DFT results

Task: estimate the mBEEF result for a (010)-oriented surface of HgBa<sub>2</sub>O<sub>2</sub>Br<sub>2</sub> (space group C2/m, monoclinic) (film 6.4 angstroms in thickness).
Answer: ionisation energy 5.3 eV

Task: estimate the PET-OMat-S (machine-learned potential) result for Cu<sub>3</sub>AgNi (space group R3m, rhombohedral).
Answer: V/N 13 Å^3/atom

Q: What does hybrid DFT (HSE06) give for a (10-10)-oriented surface of CdSr<sub>2</sub>O<sub>3</sub> (space group P-3m1, trigonal) (film 9.2 angstroms in thickness)?
A: The ionisation energy is 4.8 eV.

Q: What does MACE-MPA-0 (machine-learned potential) give for a (110)-oriented surface of Ag<sub>2</sub>RhSr<sub>4</sub> (space group C2/m, monoclinic) (film 13.2 angstroms in thickness)?
A: The surface formation energy is 0.5 J/m2.

Q: What does PET-OMat-S (machine-learned potential) give for W<sub>4</sub>VSi<sub>10</sub> (space group Fmmm, orthorhombic) (remark: without LO-TO splitting)?
A: The highest optical phonon frequency at Γ is 433 cm-1.

Task: estimate the DFT (PBEsol) result for Mn substituting for Ni in NiFe (space group P63/mmc) (1 in 18) (remark: doubtful).
Answer: cell spin magnetic moment 55.69 μB

Q: What does hybrid DFT (HSE06) give for a slab model of the (001) surface of NiIr<sub>2</sub> (approximately 12 Å thick, {110} in cubic notation, with copper replacing the outermost iridium)?
A: The calculated band-gap energy is 0.0 eV.

Task: estimate the MACE-MPA-0+D3(BJ) (machine-learned potential) result for Sr2BiSbO6 (space group R3).
Answer: ΔH<sub>f</sub> -2.3 eV per atom

Q: What does DFT (r2SCAN) give for Si-site Ge in Co<sub>3</sub>Mn<sub>2</sub>Si (space group Cmmm, orthorhombic) (site fraction 1/6)?
A: The unit-cell parameter a is 3.982 angstrom, the b is 12.01 angstrom, the c-axis length is 5.636 angstrom, the average distance from the impurity site to the 8 nearest atoms is 2.434 angstrom and the ΔV<sub>atom</sub>/V<sub>atom</sub> is 0.705 %.

Task: estimate the hybrid DFT (HSE06) result for Sc-site Lu (next to 6 C) in Al<sub>2</sub>ScCNO (space group R-3m, rhombohedral) (site fraction 1/6).
Answer: calculated maximum gap around the Fermi energy 1.042 eV and calculated energy gap between occupied and unoccupied states 1.042 eV

Q: What does r2SCAN+D3(BJ) give for a (100)-oriented surface of PdCs<sub>2</sub>S<sub>2</sub> (space group Cmc2<sub>1</sub>, orthorhombic) (film 5.5 angstroms in thickness)?
A: The surface formation energy is 0.7 J/m2.

Task: estimate the DFT (r2SCAN) result for Se-site As (next to 3 Cr and 1 Mn) in AlCr<sub>3</sub>Mn<sub>2</sub>Se<sub>8</sub> (space group R-3m, rhombohedral) (site fraction 1/16).
Answer: cell spin magnetic moment 37 μB and maximum local spin moment 4.346 μB

Task: estimate the HSE06+D3 result for Sn<sub>2</sub>Zr<sub>2</sub>S<sub>7</sub>Se (space group Pm, monoclinic).
Answer: average interlayer spacing 6.098 angstrom

Task: estimate the DFT (PBEsol) result for Tl<sub>2</sub>PdF<sub>6</sub> (space group Fm-3m, cubic).
Answer: ΔH<sub>f</sub> -1.6 eV per atom

Task: estimate the DFT (r2SCAN) result for a neutral O vacancy (next to 2 Ti and 1 V) in VTiO<sub>4</sub> (space group Pmc2<sub>1</sub>, orthorhombic) (periodic cell with 24 atoms).
Answer: cell spin magnetic moment 4 μB and maximum local spin moment 1.218 μB

Task: estimate the WC result for a neutral Cu antisite on the La site in CuLaSrTe<sub>3</sub> (space group P-1, triclinic) (periodic cell with 36 atoms) (remark: doubtful: the moment doesn't fit the electron count, so bands are partly filled on this k-mesh).
Answer: cell spin magnetic moment 0.864 μB and maximum local spin moment 0.192 μB